- a free-standing (111) film of 5 cation layers cut from cubic (Fm-3m) ZrO2, at -1.5% biaxial strain, bare, held to its symmetry: one-shot HSE06 on r2SCAN+rVV10 orbitals and geometries (remark: not checked against measurements; keeps its phase only while its symmetry is held) surface energy per unit area (mean of both faces, relative to the equally strained crystal) 0.83 J/m², energy relative to the unstrained bulk monoclinic (P21/c) phase 409.1 meV per cation
- amorphous InGaZnO4, In atom (neighbours O at 2.05, 2.05, 2.06, 2.18 and 2.34 Å; nearest metal Ga at 3.10 Å; 2.48 Å from the defect) at an O vacancy holding one H (charge 0; as H on metal; the missing O was bonded to 2 In and 1 Ga; nearest metals Ga at 2.1 Å, Ga at 2.3 Å, In at 2.5 Å, In at 2.7 Å and In at 3.4 Å): r²SCAN (remark: not checked against measurements; a learned potential made the glass; it may ionize in a larger cell; this method's Ga and In couplings were 30 to 70% too small in two measured radicals; the isotropic part lacks core polarization; this form is never the stable one in HSE06) a_iso(¹¹⁵In) 117 MHz, ¹¹⁵In hyperfine interaction along the principal axis of weakest coupling 115 MHz, principal ¹¹⁵In hyperfine coupling constant of intermediate magnitude 115 MHz, strongest principal hyperfine coupling to the indium-115 nucleus 122 MHz
- reaction CNH* → CN* + H* on Si-terminated ZrSi2(021) (axes c < a < b): harmonic transition-state theory on optB88-vdW//rev-vdW-DF2 (remark: the same calculation in rev-vdW-DF2 missed its lab check on barriers) log10(kf/s⁻¹) at 200 °C 7.4, log10(kf/s⁻¹) at 300 °C 8.5, log10(kf/s⁻¹) at 400 °C 9.4, log10 of the reverse reaction rate per site in s⁻¹ at unit coverages and 300 °C 2.2
- silicon (Si), substitutional platinum impurity neighboring a substitutional arsenic impurity (Pt_{Si}–As_{Si}), charge -1, spin 1, about C3v symmetry, nucleus: Si with 4 Si at 2.35 to 2.36 Å, 5.99 Å from the atom with the most spin, mean of 3 alike: PBEsol on HSE06 geometries (remark: the ground state is unsure; sensitive to the k-mesh) net unpaired spin inside the atomic Voronoi polyhedron 0.012 electrons
- the reaction 1/3 IrAl(s) + Al(CH3)2Cl(g) → 1/3 AlCl3(s) + 1/3 IrAl3(s) + 1/2 C(s) + 3/2 CH4(g): rev-vdW-DF2 (remark: this method missed its lab check, putting depositions too far uphill) ZPE-uncorrected reaction energy (electronic energies only) -1.32 eV, Gibbs free energy of reaction at 200 °C and 1 bar partial pressure of each gas -1.18 eV, Gibbs free energy of reaction at 300 °C and 1 bar partial pressure of each gas -1.15 eV, Gibbs free energy of reaction at 400 °C and 1 bar partial pressure of each gas -1.12 eV
- NH3* → NH2* + H* on Mo(110) precovered with 4.5 N(CH3)2/nm², lateral cell area: 1.12 nm²: RPBE//rev-vdW-DF2 (remark: not checked against measurements; the layer rearranges into a higher form than its reference, and a lower one may exist) reaction energy for separately adsorbed reactants and products -0.79 eV
- reaction Ru(dmbd)(CO)3* + O* → Ru(CO)3* + CH3C(CH2)C(CH3)CH2O* on Ru(10-15), dmbd: 2,3-dimethylbutadiene: r2SCAN+rVV10//rev-vdW-DF2 (remark: this method puts whole depositions too far uphill) reaction energy for separately adsorbed reactants and products -0.41 eV
- gas-phase EI fragmentation pathway WCl3 + e⁻ → WCl2 + Cl⁺ + 2e⁻: CCSD(T)//ωB97X-D3(BJ) (remark: not checked against measurements; a ground state's spin is unsure) thermodynamic threshold (T = 0 K) 17.27 eV
- copper interstitial in amorphous LaAlO3, charge: +1, configurational average over supercells: r2SCAN+rVV10 on r2SCAN geometries (remark: not checked against measurements; a learned potential made the glass) migration energy barrier to a distance of 10 Å, referenced to the lowest site 1.72 eV
- wurtzite AlN doped with 25% Nd on the cation sites, cell relaxed to zero stress, single Al36Nd12N48 SQS, lowest-energy polarization inversion path found with no imposed uniformity, 48 f.u.: r2SCAN+rVV10 (remark: not checked against measurements) polarisation switching barrier 58.3 meV per formula unit
- α-cristobalite SiO2(101) terminated by 4.9 non-geminal single silanol groups per nm², reaction O-H* + Hf(NEtMe)4 → O-Hf(NEtMe)3* + HNEtMe (first ligand exchange), lateral cell area of 1.63 nm²: RPBE//r2SCAN+rVV10 (remark: r2SCAN+rVV10 missed its lab check on barriers; a barrierless path may exist; a lower path may exist) activation barrier relative to the adsorbed state 0.13 eV, apparent barrier referenced to separated reactants 0.64 eV
- VCp2 adsorbed on hydroxylated α-Al2O3(0001), with 15.3 bridging OH per nm², coverage 0.73 per nm², intact: r2SCAN+rVV10 (remark: not checked against measurements) adsorption energy, defined as E(adsorbate/surface) − E(surface) − E(free adsorbate) -0.78 eV
- Ti_ad on the S-terminated surface of free-standing monolayer WSSe (Janus 2H): HSE06 (remark: such values missed their lab check) trap level Et − Ev (1+/2+) 0.39 eV, trap depth Ec − Et (1+/2+) 1.85 eV, CTL (+2/+1) w.r.t. vacuum -5.42 eV, trap level Et − Ev (0/1+) 1.12 eV, trap depth Ec − Et (0/1+) 1.11 eV, CTL (+1/0) w.r.t. vacuum -4.69 eV
- tantalum disilicide (TaSi2) (space group P6222, no. 180), free-standing wire, 0.48 nm across and running along [2-1-10],, 6 atoms/cell, cell formula Ta2Si4: RPBE on rescaled r2SCAN geometries (remark: partly reconstructed from the ideal cut) calculated band gap energy Eg 0.09 eV; vs lab value: undoped TaSi2 (P6222): band gap 0 eV (a metal, no gap)
- amorphous In-Ga-O with In:Ga = 2:1, O atom (bonded to 3 In and 1 Ga at 1.96 to 2.39 Å), pristine, quenched model 1: LAK on r2SCAN geometries (remark: such values missed their lab check; a learned potential made the glass) ¹⁷O quadrupolar coupling constant C_Q 3.81 MHz
- splitting of Si(CH3)(OH)2–OSiH3 (a cluster mimicking low-k organosilica) at the Si–O bond by H2F3⁻ under aqueous conditions, 3 added explicit waters, c(etchant) = 1 mol/L, along the associative path: ωB97M-V/C-PCM//B3LYP-D4 (remark: this method missed its lab check) maximum Gibbs energy rise from the reactants or any minimum to a later transition state at 25 °C 55.8 kJ/mol, base-10 logarithm of the per-bond Eyring rate in s⁻¹ at 25 °C and an etchant concentration of 1 mol L⁻¹ 3.0